Simulation summary

Crystal; Space group; Case; Functional; Remark; Result
baddeleyite (ZrO2); -; O vacancy neighboring a Ga substitutional on Zr, charge -1, on the O site with 3 Zr at 2.05 to 2.16 Å; r²SCAN; such values missed their lab check; "initial-state O 1s binding-energy shift from the perfect crystal (one atom 3.0 Å from the defect's centre, the higher in value of 2 sorts there) 0.15 eV; initial-state O 1s binding-energy shift from the perfect crystal (mean over 2 atoms 3.1 Å from the defect's centre) -0.07 eV; initial-state O 1s binding-energy shift from the perfect crystal (one atom 3.6 Å from the defect's centre) -0.08 eV; initial-state O 1s binding-energy shift from the perfect crystal (one atom 3.7 Å from the defect's centre) -0.73 eV; initial-state O 1s binding-energy shift from the perfect crystal (one atom 3.8 Å from the defect's centre, the lower in value of 2 sorts there) -0.85 eV; initial-state O 1s binding-energy shift from the perfect crystal (one atom 3.8 Å from the defect's centre, the higher in value of 2 sorts there) -0.18 eV"
beta-Ga2O3; C2/m; C on O's site next to interstitial H, charge +3, on the O site with 3 Ga at 1.84 to 1.94 Å; r²SCAN; such values missed their lab check; "initial-state O 1s binding-energy shift from the perfect crystal (mean over 2 atoms 1.9 Å from the defect's centre) 2.40 eV; initial-state O 1s binding-energy shift from the perfect crystal (mean over 2 atoms 2.6 Å from the defect's centre) 1.13 eV; initial-state O 1s binding-energy shift from the perfect crystal (one atom 2.9 Å from the defect's centre) 1.49 eV; initial-state O 1s binding-energy shift from the perfect crystal (one atom 3.2 Å from the defect's centre) 0.80 eV; initial-state O 1s binding-energy shift from the perfect crystal (mean over 2 atoms 3.4 Å from the defect's centre) 1.12 eV"
α-quartz SiO2; P3221; Ge on Si's site next to a vacancy of Si, charge 0; r²SCAN; such values missed their lab check; "initial-state O 1s binding-energy shift from the perfect crystal (one atom 1.0 Å from the defect's centre) 0.15 eV; initial-state O 1s binding-energy shift from the perfect crystal (one atom 1.7 Å from the defect's centre) 3.73 eV; initial-state O 1s binding-energy shift from the perfect crystal (one atom 2.1 Å from the defect's centre, the lower in value of 2 sorts there) 1.50 eV; initial-state O 1s binding-energy shift from the perfect crystal (one atom 2.1 Å from the defect's centre, the higher in value of 2 sorts there) 1.63 eV; initial-state O 1s binding-energy shift from the perfect crystal (one atom 2.9 Å from the defect's centre) 0.22 eV; initial-state O 1s binding-energy shift from the perfect crystal (one atom 3.0 Å from the defect's centre) 0.03 eV"
HfZrO4; Pc; Si on Hf's site next to interstitial O, polar orthorhombic phase, Hf and Zr in alternate (001) planes, charge +2, on the O site with 2 Hf at 2.13 to 2.25 Å and 2 Zr at 2.13 to 2.26 Å; r²SCAN; such values missed their lab check; "initial-state O 1s binding-energy shift from the perfect crystal (one atom 0.8 Å from the defect's centre) 3.29 eV; initial-state O 1s binding-energy shift from the perfect crystal (one atom 1.8 Å from the defect's centre) 2.51 eV; initial-state O 1s binding-energy shift from the perfect crystal (one atom 2.3 Å from the defect's centre, the lower in value of 2 sorts there) -0.15 eV; initial-state O 1s binding-energy shift from the perfect crystal (one atom 2.3 Å from the defect's centre, the higher in value of 2 sorts there) 2.85 eV; initial-state O 1s binding-energy shift from the perfect crystal (one atom 2.7 Å from the defect's centre) 0.91 eV; initial-state O 1s binding-energy shift from the perfect crystal (one atom 2.9 Å from the defect's centre) 0.29 eV"
corundum (Al2O3); -; Cl substitutional on O neighboring a Cl substitutional on O, charge 0; r²SCAN; such values missed their lab check; "initial-state O 1s binding-energy shift from the perfect crystal (one atom 1.9 Å from the defect's centre) 0.14 eV; initial-state O 1s binding-energy shift from the perfect crystal (one atom 2.3 Å from the defect's centre, the lower in value of 2 sorts there) -0.88 eV; initial-state O 1s binding-energy shift from the perfect crystal (one atom 2.3 Å from the defect's centre, the higher in value of 2 sorts there) 0.10 eV; initial-state O 1s binding-energy shift from the perfect crystal (one atom 2.4 Å from the defect's centre) 0.08 eV; initial-state O 1s binding-energy shift from the perfect crystal (one atom 3.9 Å from the defect's centre, the lower in value of 2 sorts there) -0.76 eV; initial-state O 1s binding-energy shift from the perfect crystal (one atom 3.9 Å from the defect's centre, the higher in value of 2 sorts there) -0.70 eV"
monoclinic HfO2; -; Cd substitutional on Hf, charge -2; r²SCAN; such values missed their lab check; "initial-state O 1s binding-energy shift from the perfect crystal (one atom 2.2 Å from the defect's centre, the 3rd highest in value of 3 sorts there) -0.89 eV; initial-state O 1s binding-energy shift from the perfect crystal (one atom 2.2 Å from the defect's centre, the 2nd highest in value of 3 sorts there) -0.81 eV; initial-state O 1s binding-energy shift from the perfect crystal (one atom 2.2 Å from the defect's centre, the highest in value of 3 sorts there) -0.69 eV; initial-state O 1s binding-energy shift from the perfect crystal (one atom 2.3 Å from the defect's centre) -0.85 eV; initial-state O 1s binding-energy shift from the perfect crystal (mean over 2 atoms 2.4 Å from the defect's centre, the lower in value of 2 sorts there) -0.83 eV; initial-state O 1s binding-energy shift from the perfect crystal (one atom 2.4 Å from the defect's centre, the higher in value of 2 sorts there) -0.63 eV"
bixbyite In2O3; -; Au substitutional on In, charge +2, on the In site with 6 O at 2.18 Å; r²SCAN; such values missed their lab check; initial-state O 1s binding-energy shift from the perfect crystal (mean over 6 atoms 2.0 Å from the defect's centre) 1.78 eV
wurtzite ZnO; P63mc; S on O's site next to a vacancy of O, charge 0; r²SCAN; such values missed their lab check; "initial-state O 1s binding-energy shift from the perfect crystal (mean over 2 atoms 2.8 Å from the defect's centre) -0.04 eV; initial-state O 1s binding-energy shift from the perfect crystal (mean over 2 atoms 3.5 Å from the defect's centre) 0.02 eV; initial-state O 1s binding-energy shift from the perfect crystal (one atom 3.9 Å from the defect's centre) 0.06 eV; initial-state O 1s binding-energy shift from the perfect crystal (one atom 4.1 Å from the defect's centre) -0.06 eV; initial-state O 1s binding-energy shift from the perfect crystal (one atom 4.2 Å from the defect's centre) -0.05 eV; initial-state O 1s binding-energy shift from the perfect crystal (mean over 2 atoms 4.5 Å from the defect's centre) 0.03 eV"